* amorphous InGaZnO4 quenched at 270 K/ps, H atom (neighbours In at 1.76 Å (which has 4 O), Zn at 2.10 Å (4 O); nearest O at 2.50 and 2.60 Å) at interstitial H (charge -1; as H on metal; nearest metals In at 1.8 Å, Zn at 2.1 Å, In at 2.8 Å, Ga at 3.1 Å and Zn at 3.3 Å): HSE06 on r2SCAN geometries (remark: such values missed their lab check, which had only other elements; a learned potential made the glass; usually not the lowest form at this charge; includes a lasting rearrangement of the glass) quadrupole coupling C_Q of ²H 0.065 MHz, field-gradient asymmetry η 0.08